Within RPBE, cubic K4SnS4 (space group P-43m) (biaxial ε∥ = +1.5%, (001) plane) (remark: doubtful) is found to have a hole mass (harmonic mean over directions) of 6.263 m_e.

Within GGA-PBE, tetragonal Sr3Ti2ZrO9 (space group P4/mmm) is found to have a calculated band gap of 1.78 eV.

Within r²SCAN, trigonal ordered Ga0.5Al0.5P (space group P3m1) is found to have a density of 3.233 g/cm³, a mean distance to the nearest neighbour of 2.363 Å, a lattice constant a of 3.852 Å, a lattice constant c of 19.03 Å and a mean distance from the P site to its 4 nearest neighbours of 2.365 Å.

tetragonal Sr2HfNbO6 (space group P4/mmm) was studied in GGA-PBEsol, where its volume equals 13.4 Å³/atom.